DFT results

r2SCAN+rVV10 gives the band of the rock of CH2 bonded to C and Ru (mixed with the twist of CH2 bonded to C and Ru; rock of CH3 bonded to C; the highest in wavenumber of 3 such; one mode per cell) at the reacting site after the step Ru(dmbd)(CO)3 → Ru(dmbd)(CO)2* + CO (dmbd = 2,3-dimethylbutadiene) on hydroxylated α-Al2O3(0001) (15.3 bridging OH/nm²) (supercell cross-section 1.4 nm²) (remark: such values missed their lab check in r2SCAN+rVV10; the product may have lower forms) a harmonic frequency ω of 1211 cm-1. r2SCAN+rVV10 predicts that the band of the symmetric C-H stretch of CH3 bonded to N (4 modes per cell) at the reacting site after the step Hf-O-H* + SiH(NMe2)3 → Hf-O-SiH(NMe2)2* + HNMe2 (earlier: HfCl4 binds at O-H and loses Cl as HCl, then H2O replaces the grafted group's Cl with OH, releasing HCl (three times)) on (101) surface of α-cristobalite SiO2 with 4.9 Q³ silanols/nm² (supercell cross-section 1.6 nm²) (remark: such values missed their lab check in r2SCAN+rVV10; the product may have lower forms) has a mean harmonic wavenumber weighted by IR intensity of 2973 cm-1, an anharmonic frequency (Morse estimate) of 2843 cm-1 and a vibrational wavenumber in the harmonic approximation with hydrogen exchanged for deuterium of 2137 cm-1. RPBE at r2SCAN's lattice gives Mg on Hf's site next to Si on Hf's site in HfO2 [Pca21] (charge -2, C1 symmetry, local vibrational mode: the 2nd highest of 2, mainly a stretch of O-Si) (remark: its lab check passed, but had no case like this; the structure may be metastable in r2SCAN; may lie within the host's longitudinal optical band) a harmonic frequency ω of 803 cm-1. PBEsol at r2SCAN's lattice gives a complex of a Si-on-Ga substitution and a Ga vacancy defect (Si_Ga–Vac_Ga) in cubic AsGa (charge 0, Cs symmetry, local vibrational mode: the 2nd highest of 3) (remark: the ground state's spin is unsure) a harmonic wavenumber for a supercell of 64 lattice sites with single-k-point sampling of 355 cm-1. GGA-PBEsol gives the band of the C-H stretch of CH bonded to two C and Ru (5 modes per cell) at the reacting site after the step RuCp2 → Ru(C5H5)* + C5H5* on pristine Cu(111) (supercell cross-section 0.9 nm²) (remark: such values missed their lab check in r2SCAN+rVV10; the product may have lower forms) a mean harmonic wavenumber weighted by IR intensity of 3155 cm-1. r2SCAN+rVV10 gives the band of the rock of CH3 bonded to N (mixed with the antisymmetric N-C stretch of CH3 bonded to N; the 4th highest in wavenumber of 4 such; one mode per cell) at the reacting site before the step NMe2* → NMe* + CH3* (earlier: NMe2 is adsorbed alone) on bare Mo(110) (1.1 nm² cell) (remark: such values missed their lab check in r2SCAN+rVV10) a harmonic frequency ω of 1022 cm-1 and a vibrational wavenumber in the harmonic approximation with hydrogen exchanged for deuterium of 795 cm-1. r2SCAN+rVV10 gives the band of the bend of CH bonded to two C and Hf (mixed with the C-C stretch of CH bonded to two C and Hf; the 3rd highest in wavenumber of 6 such; one mode per cell) at the reacting site after the step HfCp(NMe2)3 → Hf(C5H5)(NMe2)2* + NMe2* on bare p(2x2) Si(100) slab with buckled Si–Si dimers (supercell cross-section 1.2 nm²) (remark: the product may have lower forms) a harmonic frequency ω of 1090 cm-1. GGA-PBEsol predicts that the band of the free N-H stretch of hydrogen-bonded NH2 bonded to Si (one mode per cell) at the reacting site after the step N-HfCl2(NH2)* + NH3 → N-HfCl(NH2)2* + HCl (earlier: HfCl4 binds at N-H and loses Cl as HCl, then NH3 replaces the grafted group's Cl with NH2, releasing HCl) on β-Si3N4(0001) covered with NH2 (6.0 nm⁻²) and NH (6.0 nm⁻²) (supercell cross-section 1.5 nm²) (remark: such values missed their lab check in r2SCAN+rVV10; the product may have lower forms) has a harmonic frequency ω of 3472 cm-1. GGA-PBEsol gives the band of the skeletal bend at C bonded to O and Ru (mixed with the skeletal bend at Ru bonded to C and 9 Ru; 2 modes per cell) at the reacting site after the step W(CO)6 → W(CO)5* + CO* on pristine Ru(0001) (supercell cross-section 1.0 nm²) (remark: such values missed their lab check in r2SCAN+rVV10; the product may have lower forms) a mean harmonic wavenumber weighted by IR intensity of 416 cm-1. r²SCAN predicts that a complex of a B-on-Mg substitution and an O vacancy defect (B_Mg–Vac_O) in MgO [Fm-3m] (charge +2, Cs symmetry, local vibrational mode: the 4th highest of 4) (remark: its lab check passed, but had no case like this) has a harmonic frequency ω of 746 cm-1 and a harmonic LVM frequency for ¹⁰B instead of ¹¹B at the defect B site of 767 cm-1. RPBE at r2SCAN's lattice predicts that a complex of a Ge-on-Ga substitution and a P-on-N substitution (Ge_Ga–P_N) in hexagonal GaN (charge +1, Cs symmetry, local vibrational mode: the 2nd highest of 3, in a phonon gap) (remark: its lab check passed, but had no case like this) has a harmonic frequency ω of 464 cm-1. r2SCAN+rVV10 predicts that the band of the antisymmetric deformation of CH3 bonded to C (4 modes per cell) at the reacting site before the step O-AlMe(OiPr)* + H2O → O-Al(OH)(OiPr)* + CH4 (earlier: AlMe2(OiPr) monomer binds at O-H and loses Me as CH4) on amorphous InGaZnO4 with a surface OH density of 6.9 nm⁻² (supercell cross-section 1.2 nm²) (remark: such values missed their lab check in r2SCAN+rVV10; one small patch, and a learned potential made the glass) has a mean harmonic wavenumber weighted by IR intensity of 1488 cm-1 and a vibrational wavenumber in the harmonic approximation with hydrogen exchanged for deuterium of 1070 cm-1.